First-principles data

Formula & Space group & Theory & Permittivity at 633 nm (ε1) & Permittivity at 633 nm (ε2) \\
\hline
BaCaRh$_2$Si$_2$ & P4mm & r2SCAN+rVV10 & 0.32 & 12 \\
BaAgIn2Ge & Imm2 & r²SCAN & 4.7 & 23 \\